When an F atom (bonded to Mo, and to Ga of the surface; one of 3 alike) of intact adsorbed MoF6 on hydroxylated β-Ga2O3(010), with 5.8 terminal OH and 5.8 bridging OH per nm² (coverage 0.73 per nm²) is calculated with PBEsol ΔSCF on r2SCAN+rVV10 geometries (remark: its lab check passed, but had no case like this; at best metastable, as a reacted form is lower; a bond of the surface opens), the F 1s core ionization energy (relative to the vacuum level of the surface with no adsorbate, calibrated using one experimental peak) is 690.40 eV.
We ran r2SCAN+rVV10 on a surface N atom (bonded to 2 Al, and to Mo of the adsorbate; 0.2 Å above the adsorbate-free surface's top heavy atom) beside reacted MoF6 (split into F4Mo (on Al and N) and 2 × F (on Al)) on pristine AlN(10$\bar{1}$0) (surface coverage 1.08 nm⁻²) (remark: other products may be lower) and found that its minimum N–Al bond length is 1.99 angstrom, its length of the longest nitrogen–aluminum bond is 2.13 angstrom and its d(N–Mo_ads) is 1.75 angstrom.
We ran r2SCAN+rVV10 with HSE06 band edges on a vanadium-on-In substitution in zinc-blende InSb (space group F$\bar{4}$3m) (under the most favourable growth conditions for the dopant, Δμ_V = -0.36 eV and Δμ_In = -0.29 eV relative to the elemental phases) (remark: an unsure finite-size correction; not checked against measurements) and found that its formation energy in the 0 charge state with the Fermi level at the valence band maximum is 1.19 eV, its formation energy in the -1 charge state with the Fermi level at the valence band maximum is 1.94 eV and its defect formation energy with E$_F$ halfway between the VBM and CBM is 1.19 eV.
We ran RPBE//rev-vdW-DF2 on the step HCOOH* → HCOO* + H* on hfac-precovered Ru(0001) (1.3 hfac/nm²) (1.59 nm² cell, hfac: hexafluoroacetylacetonate) (remark: not checked against measurements; an adsorbed state may be short-lived) and found that its ΔE of reaction with adsorbates at infinite separation is -0.67 eV.
We ran harmonic transition-state theory on RPBE//rev-vdW-DF2 on the reaction IrF* → Ir* + F* on Si-terminated IrSi(011) (axes b < a < c) precovered with 5.1 F per nm² (1.57 nm² of surface per periodic cell) (remark: the surface itself rearranges; the layer rearranges into a higher form than its reference, and a lower one may exist; an adsorbed state may be short-lived) and found that its log10 of the reverse reaction rate per site in s⁻¹ at unit coverages and 300 °C is 9.5.
We ran DFT (r2SCAN) on the H$_\text{i}$-Hf$_\text{Y}$ complex in C-type Y$_2$O$_3$ (charge 0, C1 symmetry, local vibrational mode: the 2nd highest of 3) and found that its kinetic energy distribution (KED) fraction for the H atom in the defect is 0.97 and its angle between ⟨111⟩ and the displacement of the defect H atom is 16 °.
When Ni at the Σ13 (431)[-111] symmetric tilt grain boundary in bcc Mo (one solute atom per 1.01 nm²) is calculated with DFT (PBEsol) (remark: the same calculation in r2SCAN missed its lab check), the segregation energy at the preferred site with respect to the substitutional position in bulk Mo (negative = exothermic) is -1.00 eV.
When an O atom (neighbours Zn at 2.00 Å (which has 4 O), In at 2.03 Å (5 O), In at 2.23 Å (6 O), In at 2.39 Å (6 O); 2.11 Å from the defect) at an O vacancy (charge +2; the missing O was bonded to 4 In; nearest metals In at 1.8 Å, In at 2.4 Å, In at 2.9 Å, In at 3.0 Å and Zn at 3.2 Å) in amorphous In-Zn oxide (In:Zn = 5:1) is calculated with DFT (r2SCAN) (remark: not checked against measurements; a learned potential made the glass; without the cell's charged background, about 0.2 eV higher per unit of positive charge; with the core hole its sign may differ), the initial-state O 1s core-level binding energy shift relative to the O average in the defect-free film is 0.36 eV and the initial-state O 1s core-level binding energy shift relative to the same atom in the defect-free structure is 0.66 eV.
When the reaction HCl* → Cl* + H* on Si-terminated TaSi2(10-12) precovered with 5.2 Cl per nm² (1.53 nm² cell) is calculated with rev-vdW-DF2 (remark: this method missed its lab check on clean surfaces' barriers), the E$_a$ from the adsorbed reactant is 0.32 eV, the reverse barrier referenced to the products adsorbed separately is 1.48 eV and the difference in gas-referenced transition-state energy between the covered and clean surfaces (covered − clean) is 0.12 eV.
We ran DLPNO-CCSD(T)/CBS//B3LYP-D4 plus ωB97M-V/SMD solvation on the reaction of Sn(OH)$_3$(OSnF$_2$(OH)) with HF in water to yield SnF$_3$(OH) and Sn(OH)$_4$ (pure water as a continuum only, non-dissociated solutes at 1 mol/L) (remark: checked against only a few measurements; the continuum hydrates HF too weakly) and found that its free-energy change ΔG from reactants to products at 25 °C is -17.5 kJ/mol.
When the reaction Sc(Me-amd)Cp2* → Sc(cyclo[CCHCHCHCH])(Me-amd)(Cp)* + H* on Al/Sc-terminated Al3Sc(111) precovered with 2.0 (Cp) per nm² (2.03 nm² cell, Me-amd: N,N'-dimethylacetamidinate) is calculated with optB88-vdW//rev-vdW-DF2 (remark: the same calculation in rev-vdW-DF2 missed its lab check on clean surfaces' barriers), the E$_a$ from the adsorbed reactant is 1.26 eV.
When the reaction O-Ta(NMe2)4* + H2O + H2O → O-Ta(NMe2)3(OH)* + HNMe2 + H2O (co-reactant's ligand exchange; following O-H* + Ta(NMe2)5 → O-Ta(NMe2)4* + HNMe2; the grafted Ta is bonded to one O of the surface) on α-cristobalite SiO$_2$(101) surface with 4.9 single silanol groups/nm² (calculated in a cell of 1.63 square nanometers) is calculated with transition-state theory on HSE06-D3(BJ)//r2SCAN+rVV10 (remark: r2SCAN+rVV10 missed its lab check on barriers; a barrierless path may exist; the products lie above the transition state), the log10(k$_f$/s⁻¹) at 100 °C starting from the adsorbed pre-reaction complex is 6.5, the log10(k$_f$/s⁻¹) at 200 °C starting from the adsorbed pre-reaction complex is 7.4, the log10(k$_f$/s⁻¹) at 300 °C starting from the adsorbed pre-reaction complex is 8.0 and the log10(k$_f$/s⁻¹) at 400 °C starting from the adsorbed pre-reaction complex is 8.4.